## VRh2Ga in P4/mmm
GGA-PBEsol results
a: 2.786 Å
lattice parameter c: 6.855 Å
density: 10.19 g/cc
mean NN distance: 2.607 Å

## Rh3Ge2 in P-3m1
GGA-PBEsol results
a: 4.063 Å
lattice parameter c: 5.173 Å
density: 10.20 g/cc
mean NN distance: 2.455 Å

## BeHg3S4 in I-42m
HSE06 results
a: 5.651 Å
lattice parameter c: 11.19 Å
density: 6.870 g/cc
mean NN distance: 2.289 Å

## plutonium trichloride in P63/m, +1.5% biaxial strain in the (0001) plane
GGA-PBEsol results
a: 7.397 Å
lattice parameter c: 4.101 Å
density: 5.989 g/cc
mean NN distance: 2.826 Å
distance from plutonium to the closest atom in its first coordination shell: 2.826 Å
maximum distance from Pu to its first-shell neighbors: 2.915 Å
lab value: unstrained PuCl3 (Y(OH)3 type, P63/m): a = 7.395, c = 4.246 Å; unstrained PuCl3 (hexagonal, P63/m): density 5.71 g/cm³ (298 K)